First-principles data

With r2SCAN on HSE06 geometries, we obtain for a nearest-neighbor O$_\text{i}$–W$_\text{Hf}$ pair in monoclinic HfO$_{2}$ [P2$_{1}$/c, monoclinic] (charge +1, spin 1/2, about C1 symmetry, nucleus: Hf with 8 O at 2.02 to 2.48 Å, 2.17 Å from the atom with the most spin) (remark: this charge is never the stable one) a spin density integrated over the atom's Voronoi cell of -0.013 electrons.

Calculations on Ir$_\text{Si}$ in 4H-SiC [P6$_{3}$mc, hexagonal] (4H polytype, charge -2, spin 3/2, on the hexagonal site of Si, about C3v symmetry, nucleus: Ir with 4 C at 2.06 to 2.08 Å, part of the defect and with the most spin) with PBEsol on HSE06 geometries yield a spin density integrated over the atom's Voronoi cell of 1.022 electrons.

With PBEsol on HSE06 geometries, we obtain for a nearest-neighbor Pt$_\text{Si}$–Ga$_\text{Si}$ pair in Si (charge 0, spin 1/2, about Cs symmetry, nucleus: Si with 4 Si at 2.35 to 2.36 Å, 3.95 Å from the atom with the most spin, mean of 2 alike) a spin density integrated over the atom's Voronoi cell of 0.034 electrons.

With r2SCAN on HSE06 geometries, we obtain for a nearest-neighbor Ta$_\text{Hf}$–La$_\text{Zr}$ pair in HfZrO$_{4}$ [Pc, monoclinic] (polar orthorhombic phase, Hf and Zr in alternate (001) planes, charge -1, spin 1/2, about C1 symmetry, nucleus: O with 1 Ta at 2.14 Å, 2 Zr at 2.14 to 2.29 Å and 1 Hf at 2.20 Å, 2.14 Å from the atom with the most spin) a spin density integrated over the atom's Voronoi cell of 0.036 electrons.

With HSE06, we obtain for a nearest-neighbor Si$_\text{La}$–F$_\text{O}$ pair in A-La$_{2}$O$_{3}$ (charge +1, spin 1/2, on the O site with 6 La at a mean 2.73 Å, about C1 symmetry, nucleus: La with 7 O at 2.33 to 2.77 Å, 6.69 Å from the atom with the most spin) (remark: this charge is never the stable one; the cell is far too small for this state) a spin density integrated over the atom's Voronoi cell of 0.005 electrons, a d-projected spin magnetization within the atom's PAW sphere of 0.003 electrons and a f-orbital spin population in the atom's PAW sphere of 0.002 electrons.

With HSE06, we obtain for Nb$_\text{Zr}$ in m-ZrO$_{2}$ (charge -1, spin 1, about C1 symmetry, nucleus: Zr with 7 O at 2.07 to 2.26 Å, 3.43 Å from the atom with the most spin) a spin density integrated over the atom's Voronoi cell of 0.009 electrons, a site-projected net spin of s character (PAW sphere) of 0.002 electrons and a d-projected spin magnetization within the atom's PAW sphere of 0.006 electrons.

With PBEsol on HSE06 geometries, we obtain for Ni$_\text{Si}$ in zinc-blende SiGe (an ordered alloy, charge +1, spin 1/2, about C3v symmetry, nucleus: Ge with 1 Ni at 2.34 Å and 3 Si at 2.39 to 2.43 Å, 2.34 Å from the atom with the most spin, mean of 3 alike) (remark: sensitive to the k-mesh) a spin density integrated over the atom's Voronoi cell of 0.028 electrons.